formula  case  functional  remark  result
(101) surface of α-cristobalite SiO₂ with a single-silanol density of 4.9 nm⁻²  F atom (in F2Si; bonded to Si; one of 2 alike) of reacted SiF2 (turned into F2HOSi (with OH from the slab, on Si)), areal coverage of 0.61 per square nanometer  PBEsol ΔSCF on r2SCAN+rVV10 geometries  not checked against measurements; other products may be lower  F 1s CLS vs. Si-bonded F in gas-phase SiF₂ -0.87 eV
hydroxylated monoclinic HfO2(-111), with 2.3 terminal OH and 2.3 bridging OH per nm²  surface Hf atom (bonded to 6 O, and to O of the adsorbate; 1.6 Å below the adsorbate-free surface's top heavy atom) beside the adsorbed product of the step O-H* + Hf(MeCp)2Me(OMe) → O-Hf(MeCp)Me(OMe)* + MeCpH, coverage 0.76 per nm²  PBEsol ΔSCF on r2SCAN+rVV10 geometries  its lab check passed, but had no case like this; the product may have lower forms; less sure for a transition metal in a compound  ΔBE(Hf 4f7/2) vs. the substrate peak 0.14 eV